Calculated properties

## Mo3Se7TeW in Pm, neutral hydrogen in an interstitial position, 24-atom cell, from the pure elements
r²SCAN+D3(BJ) results
E_f: 1.01 eV

## Y4BS3 in Cmmm
HSE06 results
compression modulus: 90 GPa

## La2PPd6 in R-3m, (0001) surface, 11.3 Å film
rev-vdW-DF2 results
WF: 4.43 eV

## AlGa2Ni in P2_1/m, neutral missing aluminum atom, 24-atom cell
HSE06 results
density of states within about 0.4 eV of the Fermi energy: 0.248 states/eV per atom

## 4H hexagonal silver, (11-20) surface, 4.3 Å film
HSE06 results
remark: doubtful: it includes the strain energy of another functional's geometry
E_surf: 0.93 J/m²
measured: Ag (Fm-3m): mean surface energy = 1.13 J/m² (solid-vapor)

## AlCo2Si2 in P-3m1, germanium incorporated on the silicon sublattice, 1 in 18
HSE06 results
density of states within about 0.4 eV of the Fermi energy: 0.236 states/eV per atom

## Au5Ag in P-6m2
LDA+SOC results
density of states within about 0.4 eV of the Fermi energy: 0.313 states/eV per atom

## NSc2Zn in Cmcm, (0 0 1) surface, 13.3 Å film
GAM results
WF: 3.45 eV

## Nb4Sn3 in I4/mmm, (1 0 1) surface, 3.5 Å film
HSE06 results
density of states within about 0.2 eV of the Fermi energy: 0.737 states/eV per atom

## magnesium diboride, (10-11) surface slab, about 11 Å thick, with Sc for the outermost Mg
LDA results
density of states within about 0.2 eV of the Fermi energy: 0.253 states/eV per atom

## Cs2MnSe2 in Ibam, phosphorus incorporated on the selenium sublattice, 1 in 12
HSE06 results
remark: not the ground state
computed widest DOS gap near the Fermi level E_F: 1.203 eV
computed energy gap between occupied and unoccupied states: 1.047 eV
total magnetic moment per cell: 29 Bohr magnetons
maximum atom-resolved spin moment: 4.471 Bohr magnetons

## AgBaBiTe3 in P2_1/m, (0 1 0) surface, 6.8 Å film
r²SCAN+rVV10 results
valence band maximum below the vacuum level: 4.60 eV

## AlO4W in C2/m, magnesium incorporated on the tungsten sublattice, 25% Mg
PBEsol results
remark: doubtful
total magnetic moment per cell: 0.491 Bohr magnetons
maximum atom-resolved spin moment: 0.104 Bohr magnetons

## Ag4Au5Zn4 in P-1, neutral missing zinc atom, 26-atom cell, from the pure elements
LDA results
remark: doubtful: it includes the strain energy of another functional's geometry
E_f: 1.51 eV

## AuClCsF2 in C2/m
PBEsol results
remark: without LO-TO splitting
top zone-centre optical mode: 582 cm⁻¹

## GePtSn in F-43m, aluminum incorporated on the germanium sublattice, 1 in 8
r2SCAN results
remark: doubtful
substitution energy E_sub: -1.16 eV

## AgAuBr3Cl3Cs2 in Fmm2
r2SCAN results
electron effective mass m*: 0.31 m₀

## Al3IrPd2Y3 in P-62m
HSE06 results
density of states within about 0.2 eV of the Fermi energy: 0.504 states/eV per atom

## CrRh2Te4 in C2/m
PBEsol results
atomic volume: 21.7 Å³ per atom

## Au2InZn2 in I4/mmm, lead incorporated on the indium sublattice, 1 in 5
HSE06 results
density of states within about 0.4 eV of the Fermi energy: 0.267 states/eV per atom

## Cr5S8 in C2/m, neutral N interstitial, 26-atom cell
r2SCAN results
remark: not the ground state
maximum atom-resolved spin moment: 2.918 Bohr magnetons

## Pd3Te2 in Cmcm, (1 1 0) surface, 7.4 Å film
HSE06 results
remark: doubtful: it includes the strain energy of another functional's geometry
E_surf: 0.57 J/m²

## AlGa2InSe4 in P3m1
r²SCAN+rVV10 results
computed widest DOS gap near the Fermi level E_F: 1.175 eV
computed energy gap between occupied and unoccupied states: 1.175 eV

## AlKO4Si in I-4, neutral silicon interstitial, 28-atom cell
SOGGA11-X results
computed energy gap between occupied and unoccupied states: 3.874 eV
total magnetic moment per cell: 2 Bohr magnetons
maximum atom-resolved spin moment: 0.566 Bohr magnetons